First-principles data

Within r2SCAN, Sm5YN4 (R-3m) is found to have a ΔEf of -1.39 eV per atom.
Within r2SCAN, the (10-17) surface of SrNiAl4Si2 (R-3m) (no spin) is found to have a work function Φ of 3.33 eV.
GdB3O6 (R3c) was studied in r2SCAN, where its calculated smallest direct gap equals 4.96 eV.
BiAsO3 (P21/m) was studied in G0W0@r2SCAN (with r2SCAN's spin-orbit coupling added), where its smallest direct bandgap in single-shot GW (G₀W₀) with spin–orbit effects equals 3.24 eV and its calculated G₀W₀+SOC gap difference Eg(direct) − Eg(fundamental) equals 0.00 eV.
Within anisotropic Eliashberg theory in r2SCAN, Ti4NbC3N2 (R3m) (spin-orbit: if heavy) is found to have a r2SCAN superconducting critical temperature from the anisotropic Eliashberg equations with any spin–orbit coupling (SOC) correction applied of 7.5 K.
NbTe2 (C2/m) (spin-orbit: if heavy) was studied in Eliashberg theory (on r2SCAN's linear response, with PBEsol's spin-orbit correction), where its r2SCAN superconducting coherence length in the clean limit, including any spin-orbit correction equals 130 nm and its electron–phonon coupling constant times mean square phonon energy (r2SCAN, including any spin–orbit correction) equals 133 meV².
AuMo3Te3 (P63/m) was studied in r2SCAN+rVV10, where its crystallographic density Dx equals 8.17 g/cm^3, its decomposition energy ΔEd (compound minus competing phases) equals 112 meV atom⁻¹ and its E_coh equals 4.30 eV per atom.
Within r2SCAN, MgNi3Rh3P4 (P-6m2) is found to have a net spin moment of 0.00 Bohr magnetons per atom.